Calculated properties

| crystal | case | theory | aluminum–carbon distance for the bond that the reaction forms [Å] | Mayer bond index of the Al-C bond that the reaction creates |
|---|---|---|---|---|
| reactant complex of the gas-phase ligand exchange MoCp2Cl2 + AlH3 → MoHCpCl2 + AlH2Cp | in the singlet electronic state | ωB97X-D3(BJ) | 3.51 | 0.00 |